Calculated properties

## extra O atom at an interstitial site near the amorphous HfO₂/amorphous InGaZnO₄ interface, 0.7 Å into the amorphous InGaZnO4 from interface 1, bonded to 1 In + 1 O at charge +1, bonded to 1 Ga + 1 In + 1 Zn at charge -2
hybrid DFT (HSE06) results
remark: one site in one model; this method missed its lab check; includes rebonding
vertical trap level E_T − E_V(a-InGaZnO₄) for charge +1 → 0: 3.36 eV
E_rel (q: +1 → 0, after the vertical transition): 1.91 eV
configuration coordinate displacement ΔQ for the +1/0 transition: 9.8 amu^½ Å